First-principles data

We ran PBE on MnGeO<sub>4</sub> in No. 65 (remark: not the ground state) and found that its V/N is 10 Å3/atom.
When a nanosheet of TiCoO<sub>2</sub>Br<sub>2</sub> is calculated with PBEsol (remark: doubtful), the WF is 5.7 eV.
We ran r2SCAN on Al<sub>2</sub>Zn<sub>3</sub>S<sub>6</sub> in No. 146 and found that its orientationally averaged effective hole mass (harmonic average) is 1.242 m_e.
When TiHfSi<sub>4</sub> in No. 22 is calculated with r2SCAN, the mean density of states in a window of roughly ±0.2 eV centred on E<sub>F</sub> is 0.321 states/eV per atom.
We ran MACE-MPA-0 (machine-learned potential) on NiCo<sub>5</sub>HfGe<sub>6</sub> in No. 35 (at a pressure of 10 GPa) and found that its V/N is 13 Å3/atom.
When W<sub>2</sub>MoS<sub>9</sub> in No. 65 is calculated with r2SCAN, the V/N is 28 Å3/atom.
We ran PBE on C15 Co<sub>2</sub>Sc and found that its mean density of states in a window of roughly ±0.2 eV centred on E<sub>F</sub> is 1.130 states/eV per atom, its degree of spin polarisation around E<sub>F</sub> is -46.73 % and its highest spin moment of any atom is 1.075 Bohr magnetons.
We ran r2SCAN on Sn2HfZrO6 in P4/mmm and found that its V/N is 14 Å3/atom.